Simulation summary

trigonal RhLiKF$_6$ in P312, (11$\bar{2}$0) slab, 10.5 Å thick film / PBEsol / γ$_{surf}$ 0.81 J/m2
Mn2Co3Si in Cmmm / r²SCAN / volume per atom 11.2 Å³/atom